Compound; Symmetry; Theory; Remark; Excess enthalpy over a mechanical mixture of Pmm2 In2GaBSb4 and Pmm2 In2GaBP4 [meV atom⁻¹]
orthorhombic BGaIn2PSb3; Pmm2; PBEsol+D3; doubtful: it includes the strain energy of another functional's geometry; 11.81
orthorhombic BGaIn2P3Sb; Pmm2; optB88-vdW; doubtful: it includes the strain energy of another functional's geometry; 3.873